Calculated properties

r2SCAN+rVV10 with HSE06 band edges run on Pm-3n Nb3Te(111) on C2/c MgGeO3(11-1) (remark: this method failed a lab check: a barrier's change between two metals on one substrate) finished: electron Schottky barrier = 1.13 eV, hole Schottky barrier = 3.45 eV